Simulation summary

Compound	Symmetry	System	Functional	Density of states within about 0.4 eV of the Fermi level [states/eV per atom]
TiIr	Cmcm, #63	-	WC	0.802
TiNi9Sb2	P4/mmm, #123	neutral vacant nickel site (Va_Ni) (site 4 of 4), 48-atom simulation cell	HISS	0.386
double perovskite Ba2YMoO6	-	substitutional tin on the molybdenum site (Sn_Mo), 1 of 4 replaced	HISS	0.175
Na2TiNi2S4	P-1, #2	substitutional platinum on the nickel site (Pt_Ni), 1 of 6 replaced	PBEsol	0.542